First-principles data

Calculations on Ti3VB4 in Pm, monoclinic with DFT-PBE yield an enthalpy of formation of -0.83 eV atom⁻¹. With DFT-PBE, we obtain for CsCl-type ScAl (+4.5% biaxial strain in the (111) plane) a calculated band gap of 0.00 eV. With PET-OMat-S (machine-learned potential), we obtain for Zr3Cu in Pm-3m, cubic (-1.5% uniaxial strain along [111], other dimensions held) a strain energy per atom of 1.769 meV/atom and a uniaxial stress (tension positive) of -1.959 GPa. With DFT-PBE, we obtain for AlBAs2 in P3m1, trigonal a calculated minimum vertical band gap of 0.270 eV. With DFT-PBE, we obtain for ZnTe in F-43m (+3.6% biaxial strain in the (001) plane) an electron effective mass m* of 0.07 m₀. In experiments on unstrained ZnTe (cubic, F-43m), the electron mass is 0.122 m_e. With DFT-PBEsol, we obtain for PbVH8 in Amm2, orthorhombic (remark: not the ground state) a mean density of states in a window of roughly ±0.2 eV centred on E_F of 0.316 states/eV per atom, a spin polarization near E_F of 54.11 % and a maximum spin magnetic moment on a single atom of 1.947 Bohr magnetons. Calculations on Cd5ZnS6 in Cm, monoclinic with PBE0@PBE yield a calculated minimum vertical band gap of 2.869 eV. With DFT-PBEsol, we obtain for NbTiAl10 in P312, trigonal a volume per atom of 16.0 Å3/atom. Calculations on VW3CN3 in P3m1, trigonal (+0.75% shear strain between [11-20] and [1-100]) with PET-MAD-S 1.6 (machine-learned potential) yield a strain energy per atom of 0.187 meV/atom and a shear stress of 1.076 GPa. Calculations on Mg3ZnF8 in Pmmm, orthorhombic with DFT-PBEsol (remark: doubtful) yield a directionally averaged hole effective mass (harmonic mean) of 2.198 m₀. Calculations on LiNiAsO4 in I-4, tetragonal with DFT-PBE yield an enthalpy of formation of -1.26 eV atom⁻¹. With HSE03, we obtain for an atomically thin sheet of InGaTe2 a calculated band gap of 1.96 eV.